compound & functional & remark & result \\
\hline
cubic ZrN(100)/hexagonal Pt2B(10-10) interface & r²SCAN+rVV10 & - & work of separation 2.60 J/m^2; minimum atom–atom distance between film and substrate 1.50 Å; ΔΦ (ZrN relative to Pt2B) -3.26 eV \\
trigonal B2O3(01-11)/hexagonal BaAgP(10-10) interface & r²SCAN+rVV10 & - & work of separation 0.28 J/m^2; minimum atom–atom distance between film and substrate 2.80 Å; interface dipole -0.28 eV \\
W(100)–1L MoTe2 interface & r²SCAN+rVV10 with HSE06 band edges & the sheet didn't stay whole; this method failed a lab check: a barrier's change between two contacts, against spectra & electron Schottky barrier 0.708 eV; hole Schottky barrier 0.668 eV \\
B2 PrCd(100)/trigonal CaZn2P2(10-11) interface & r²SCAN+rVV10 with HSE06 band edges & this method failed a lab check: a barrier's change between two metals on one substrate; 4f levels left out & electron Schottky barrier 0.47 eV; hole Schottky barrier 1.02 eV \\